Calculated properties

Task: estimate the rev-vdW-DF2 result for an isolated sheet of AlOCl [Pmmn] (layer number N = 1).
Answer: calculated band gap 5.8 eV